crystal & space group & case & method & remark & result \\
\hline
NbScS2Se2 & P3m1, #156 & chlorine on the selenium site (next to 3 Sc), x_Cl = 12.5% & rev-vdW-DF2 & - & density of states within about 0.4 eV of the Fermi energy 0.615 states/eV per atom \\
(100) NiCo2VSi2 surface & Pmn2_1, #31 & slab thickness = 3.6 Å & GGA-PBE & - & mean nearest-neighbour (NN) spacing 2.214 Å; z_max − z_min of the slab's atomic positions 2.700 Å; shortest interatomic distance 2.104 Å \\
GeSb2STe3 & R3m & sheet, 1 layer & AM05 & doubtful & ionisation energy 4.45 eV \\
(100) FeB-type TiSi surface & Pnma, #62 & slab thickness = 16.1 Å & PET-OMat-S (machine-learned potential) & - & surface energy 2.28 J m-2 \\